CaGaGe [P63/mmc] by DFT-r2SCAN => energy of formation -0.6 eV/atom